Computed values

H-terminated Si(100)-(2×1) with one H per dimer atom, reaction Si-H* + AlMe3 → Si-Me* + AlHMe2 (ligand's swap with surface hydrogen), A_cell = 1.18 nm² by HSE06-D3(BJ)//r2SCAN+rVV10 (remark: not checked against measurements) -> binding energy of the reactant to the surface (negative if bound) -0.61 eV, reaction energy with reactants and products at infinite separation 0.02 eV, reaction energy ΔE at the best site sampled, with reactants and products at infinite separation -0.04 eV, ΔE (separated reactants → adsorbed products, before desorption) -0.68 eV, ΔE for desorption of the volatile product 0.71 eV
Ca-doped t-HfO2 (P42/nmc) with 3.12% cation substitution, 1.56% charge-compensating and 3.12% uncompensated O vacancies per O site, fully relaxed, single Hf31CaO61 SQS by DFT (r2SCAN) (remark: not checked against measurements; the tetragonal cell is distorted, and is tetragonal only on average) -> pseudocubic short-axis length 5.068 angstrom, intermediate axis length of the pseudocubic unit cell 5.077 angstrom, maximum pseudocubic lattice parameter 5.182 angstrom
amorphous In2O3, O atom (bonded to 4 In at 2.08 to 2.24 Å), undefected host, quenched structure no. 7 by r2SCAN with semicore states (remark: such values missed their lab check; a learned potential made the glass) -> ¹⁷O quadrupole coupling constant (C_Q) 2.56 MHz
Si-Si bond breaking in SiH2-Si by H2O with H3PO4 assistance, edge site, ten-atom Si cage with H termination, (100)-face cluster model, aqueous, 3 additional explicit H₂O, etchant at 1 mol L⁻¹, alternative pathway (direct, no adduct) rather than the lowest found by LC-ωPBE-D3(BJ)/SMD//B3LYP-D4 (remark: this method missed its lab check) -> Δ‡G at 25 °C (greatest increase from the reactants or any preceding local minimum) 139.9 kJ mol⁻¹
CHCHCHCHCCHCH* → CHCHCHCHC* + C2H2* on the Al/Cu-terminated η2-CuAl(001) surface, indexed with b < c < a by harmonic transition-state theory on rev-vdW-DF2 (remark: this method missed its lab check on barriers; the surface itself rearranges; only an estimate, as no saddle converged) -> log10 k_fwd (s⁻¹) at 200 °C -5.9, log10 k_fwd (s⁻¹) at 300 °C -2.5, log10 k_fwd (s⁻¹) at 400 °C -0.1, log10 of the backward rate constant in site⁻¹ s⁻¹ at 300 °C and unit coverages 0.4
a-GaZnO (Ga:Zn = 5:1), O atom (bonded to 3 Ga at 1.85 to 1.95 Å), undefected host, quenched structure no. 3 by r2SCAN with semicore states (remark: such values missed their lab check; a learned potential made the glass) -> ¹⁷O quadrupole coupling constant (C_Q) 4.95 MHz
fluorinated hexagonal wurtzite (P6_3mc) ZnO(10-10) with 11.9 F/nm², reaction Zn* + 2 F* + 2 Hacnac(g) → Zn vacancy + Zn(acnac)2(g) + 2 HF(g) (acnac = 4-iminopent-2-en-2-olate) at a top Zn atom (originally bonded to 4 F and 1 O), 1.34 nm² slab cell by ωB97M-V//r2SCAN+rVV10 (remark: r2SCAN+rVV10 missed its lab check on which materials etch; the surface is metastable, as it has a lower form) -> total reaction energy per atom removed 1.71 eV
reaction Hf(NH2)(Cp)* → Hf(NH2)* + (Cp)* on Hf/N-terminated HfN(100) by r2SCAN+rVV10//rev-vdW-DF2 (remark: this method puts whole depositions too far uphill) -> reaction energy with each species adsorbed separately 1.24 eV